Computed values

compound, space group, system, experiment, functional, remark, me* [mₑ]
Xe, "Im-3m, #229", -, -, PBEsol+D3(BJ)-ATM, -, 0.38
K3Ba6Bi2SbO3, "C2/m, #12", -, -, HLE16, -, 0.24
Sc2VPO8, I-4m2, at 1.5 GPa, -, GGA-PBEsol, -, 1.54
Pb2Sn2HgS5, "Cm, #8", "(001) biaxial strain, ε∥ = +1.5%, ε⊥ = 0", -, GGA-PBEsol, -, 0.27
Ga2SiSe, Aem2, -, -, r2SCAN-L, -, 0.08
AlB2N3, "Cm, #8", 3 GPa, -, rev-vdW-DF2, -, 0.86
LaHfSbO6, P312, -, -, SCAN, -, 0.54
LiLa2AgO2Se2, P-4m2, -, -, EV93, -, 0.42
CdMgO2, "I-42d, #122", -, -, LDA+U, -, 0.23
Cs2Na2NiPdSe4, "Pmm2, #25", -, -, r²SCAN, -, 0.62
CdSnZn2Te4, "I-4, #82", -, -, HSE06, -, 0.22
Cu3AgTiTe4, I222, -2.4% biaxial strain in the (001) plane, -, r²SCAN, -, 0.80
Ca2ScAgS4, "P2/m, #10", +2.4% axial strain in the [100] direction, -, GLLB-SC, doubtful, 0.64
Pb2ZrSnO6, P4/mmm, -, -, TASK, -, 0.33
Cs2Na2HfSe4, C222, -, -, GGA-PBEsol, -, 0.43
Na4MgSi2Se6, "C2, #5", -2% axial strain in the [100] direction, -, MS1, -, 0.77
rhombohedral Bi2Te3, -, +1.6% axial strain in the [0001] direction, "unstrained Bi2Te3 (tetradymite, R-3m): electron mass 0.58 m_e (density-of-states)", HLE17, -, 0.15
Mg2SnSe4, I-42m, -, -, BLYP+D3(BJ), -, 0.19
C4H6, "C2/m, #12", ε_biax = -2.25% in the (001) plane, -, SCC-DFTB+LJ (tight binding), doubtful, 3.66
CsNa2P, "R-3m, #166", at the lattice parameters of CsNa2As, -, rMGGAC, -, 0.23
C4H8N2O2Se, P-1, -, -, rVV10, doubtful, 3.47
Ga5Al3Te3Se5, P3m1, at 2 GPa, -, HSE06+D3, -, 0.45
Ag3NO3Se, "R3c, #161", +1.5% axial strain in the [1-100] direction, -, GGA-PBEsol, -, 0.53
ScGe3O6H3, "R3m, #160", -, -, LDA, -, 0.84